First-principles data

Mg8S6TeSe (#121) by r2SCAN50 -> photon energy at which the absorption coefficient reaches 10 μm⁻¹ 7.050 eV, optical reflectivity at a wavelength of 589 nm 9.251 %, n(589 nm) 1.874, extinction coefficient at 589 nm 0.000, n(193 nm) 2.366, extinction coefficient at 193 nm 0.058
La2YLuO6 (#14), neutral O-site vacancy (VO) (site 3 of 3), 40-atom host supercell by DD-RSH-CAM -> calculated maximum gap around the Fermi energy 4.161 eV, calculated highest occupied to lowest unoccupied eigenvalue gap 2.854 eV
SrAu3Ag2 (#191), neutral Ag-on-Au antisite (AgAu), 36-atom host supercell by rev-vdW-DF2 -> density of states within about 0.4 eV of the Fermi energy 0.389 states/eV per atom
(100) BaAu2GaAl surface (#129), film thickness 4.6 Å by r2SCAN meta-GGA -> average nearest-neighbour interatomic distance 2.710 Å, geometric slab thickness excluding atomic radii 2.759 Å, minimum interatomic distance 2.527 Å
(010) InGa4As4Sb surface (#8), film thickness 4.1 Å by HSE06 hybrid DFT -> E_surf 0.5 J m⁻²
KTlPb2Br6 (#146), Te atom occupying a Br lattice site (TeBr) (site 1 of 2), substitution level 1/18 by DFT (PBEsol) -> calculated maximum gap around the Fermi energy 1.707 eV, calculated highest occupied to lowest unoccupied eigenvalue gap 0.112 eV
Ta5Mo4 (I4/mmm) by EAM (force field) -> elastic tensor component C44 98.75 GPa, Hill-averaged Poisson ratio 0.327, polycrystalline longitudinal sound velocity 4.856 km s⁻¹, speed of sound (shear waves, polycrystal) 2.460 km s⁻¹, Debye temperature from elastic constants 320.4 K
Mn3Fe4 (#139) by r2SCAN meta-GGA -> ΔHf 0.2 eV/atom
HgGa2S2Se2 (#1), neutral Ga-site vacancy (VGa) (site 1 of 2), 35-atom simulation cell, with respect to the elemental phases by HSE06 hybrid DFT -> E_f 4.8 eV
MgSnP2O8 (C2/m), Si substituting for P, 1 in 6 by HSE12s (remark: doubtful) -> calculated maximum gap around the Fermi energy 2.997 eV
(100) Na2BaSiSe4 surface (#121), film thickness 7.4 Å by HSE12s -> ionization energy 6.5 eV
(100) V3C surface (#59), film thickness 6.2 Å by r2SCAN+D3(BJ) -> E_surf 3.1 J m⁻²
La2Ir4Ge3Si (C222), Ga substituting for Ge (4-fold site), 1 in 9 by DFT (PBEsol) -> density of states within about 0.4 eV of the Fermi energy 0.546 states/eV per atom
(11-20) RbLi2YCl6 surface (#148), film thickness 9.7 Å by DFT (PBEsol) -> E_surf 0.2 J m⁻²
CaNiN (P42/mmc), Cu substituting for Ni, 1 in 8 by PET-OMat-S (machine-learned potential) -> substitution energy E_sub 0.6 eV
Ta3W2Mo3P8 (#6), neutral P-site vacancy (VP) (site 8 of 8), 32-atom simulation cell, with respect to the elemental phases by WC (remark: doubtful: it includes the strain energy of another functional's geometry) -> E_f 3.8 eV
chalcopyrite ZnSiAs2, Ti atom occupying a Si lattice site (TiSi), 25% Ti doping by DD-r2SCANH -> calculated maximum gap around the Fermi energy 1.438 eV, calculated highest occupied to lowest unoccupied eigenvalue gap 1.438 eV [measured: undoped ZnSiAs2 (chalcopyrite, I-42d): band gap 1.7 eV (298 K)]
Sc2CdSnO6 (#146), Ti atom occupying a Sc lattice site (TiSc) (site 2 of 2), substitution level 1/8 by HSE06 hybrid DFT -> calculated maximum gap around the Fermi energy 2.951 eV, calculated highest occupied to lowest unoccupied eigenvalue gap 1.269 eV, total spin magnetic moment of the cell 1 μ_B, largest local magnetic moment (spin contribution) 0.887 μ_B
Sr2Ag4In3Al (#115), neutral Ag-on-In antisite (AgIn) (4-fold site), 30-atom host supercell by r2SCAN meta-GGA -> mean outward NN displacement Δr around the defect -0.027 Å, largest host-atom relaxation distance 0.289 Å
(110) Ir3Rh2 surface (#139), film thickness 7.6 Å by vdW-DF -> density of states within about 0.2 eV of the Fermi energy 1.655 states/eV per atom
Cu4Hg2Sn2Te7I (#8), distant dopant pair by SevenNet-0 (machine-learned potential) -> pair interaction energy (negative = attractive) -0.002 eV
Ti5ZnGa2 (C2/m), Au substituting for Zn, 1 in 4 by HSE06 hybrid DFT -> density of states within about 0.4 eV of the Fermi energy 0.652 states/eV per atom
kesterite-type Cu2ZnSnS4, Mo atom occupying a Sn lattice site (MoSn), substitution level 1/5 by r2SCAN+rVV10 -> total spin magnetic moment of the cell 2 μ_B, largest local magnetic moment (spin contribution) 1.298 μ_B
RbCrS2O8 (#147), N atom occupying an O lattice site (NO) (4-fold site), substitution level 1/24 by HSE06 hybrid DFT (remark: doubtful) -> calculated maximum gap around the Fermi energy 2.312 eV, calculated highest occupied to lowest unoccupied eigenvalue gap 1.872 eV, total spin magnetic moment of the cell 8 μ_B, largest local magnetic moment (spin contribution) 2.848 μ_B
La2BiO2 (#139), neutral Bi-site vacancy (VBi), 25-atom simulation cell, with respect to the elemental phases by SevenNet-0 (machine-learned potential) -> E_f 0.3 eV
(010) Au2GaSn2 surface (#36), film thickness 19.4 Å by r2SCAN+SOC -> vacuum work function 4.3 eV
T′-phase La2CuO4, Se atom occupying an O lattice site (SeO) (4-fold site), substitution level 1/20 by MACE-MPA-0 (machine-learned potential) -> substitution energy E_sub 4.9 eV
NiCuS4, free-standing 2D crystal by r2SCAN+rVV10 -> vacuum work function 5.1 eV
PuGa6 (P4/nbm) by DFT (PBEsol) (remark: not the ground state) -> density of states within about 0.4 eV of the Fermi energy 1.172 states/eV per atom, spin polarisation near the Fermi level 74.70 %, largest local magnetic moment (spin contribution) 4.996 μ_B
SrCaAg (#12) by r2SCAN meta-GGA -> lattice parameter a 13.24 Å, lattice constant b 4.386 Å, lattice parameter c 8.995 Å, density ρ 3.675 g/cm3, average nearest-neighbour interatomic distance 3.143 Å, β angle of the conventional unit cell 125.4 °
Al4HfZr2C6 (#160), neutral Hf-site vacancy (VHf), 52-atom simulation cell, with respect to the elemental phases by DFT (PBEsol) -> E_f 9.1 eV
YGaN2 (P3m1), (11-20) surface, 5.3 Å film by vdW-DF -> EA 2.5 eV